Calculated properties

r²SCAN gives the (100) surface of RuNiGeSi in P21 (4.6 Å film) an electron work function of 4.4 eV.

GW (G₀W₀@PBE) gives the (100) surface of K2MgGeS4 in C2 (3.5 Å film) a theoretical band gap E_g of 4.8 eV.

HSE06 predicts that the VTi3C3N (11-20) surface in R3m (6.0 Å film) has a theoretical band gap E_g of 0.0 eV.

r2SCAN+D3(BJ)-ATM predicts that ordered In0.6Ga0.4P in Imm2 has a V/N of 23 A^3/atom.

PET-OMAD-S (machine-learned potential) gives the wurtzite-stannite Ag2ZnGeS4 (110) surface (10.2 Å film) a surface energy per unit area of 0.2 J/m².

r²SCAN predicts that a neutral vacancy on the O sublattice (site 1 of 2) in KNaWO2F4 in P4/nmm (36-atom cell, from the pure elements) has an energy of formation of 3.8 eV.

optB88-vdW gives a film, in (100) orientation, of Lu-Ni-In compound Lu2Ni2In (about 7 Å thick, with Y for the outermost Lu) an electron work function of 3.3 eV.

GGA-PBEsol predicts that a Bi substitutional on Te (6-fold site) in La2Te3MoO12 in Pnma (1 in 12) has a total magnetization of the cell of 1 Bohr magnetons and a max. atomic spin moment m_s of 0.243 Bohr magnetons.

GGA-PBEsol gives a Si substitutional on P (6-fold site) in KP (potassium monophosphide) in P2_12_12_1 (1 in 16) a theoretical HOMO-LUMO gap of 0.200 eV.

GGA-PBEsol gives Si substituting for Al in MgAu4Zn2Al in R-3m (1 in 4) an electronic density of states near the Fermi level (within about 0.4 eV) of 0.263 states/eV per atom.

r²SCAN predicts that a (110) film of PtNiAl2 (about 8 Å thick) has a theoretical band gap E_g of 0.0 eV.

PBE0 predicts that a neutral vacancy on the F sublattice (site 2 of 2) in KBaVF6 (potassium barium vanadium fluoride) in P3m1 (27-atom cell) (remark: doubtful) has a theoretical widest band gap in the vicinity of the Fermi level of 3.138 eV.